DFT results

When the band of the O-H stretch of OH bonded to Hf and In (mixed with the O-H stretch of OH bonded to Hf; one mode per cell) at the reacting site after the step Hf-O-H* + InMe3 → Hf-O-InMe2* + CH4 (earlier: HfCl4 binds at O-H and loses Cl as HCl, then H2O replaces the grafted group's Cl with OH, releasing HCl (three times)) on α-cristobalite SiO<sub>2</sub>(101) with a single-silanol density of 4.9 nm⁻² (1.6 nm² per periodic cell) is calculated with r2SCAN+rVV10 (remark: the product may have lower forms), the d<sub>avg</sub> of the bonds involved in the stretching mode is 0.959 angstrom, the Cartesian interatomic force constant along the bond is 51.0 eV/Å² and the participation of the named motion in the band is 68 %.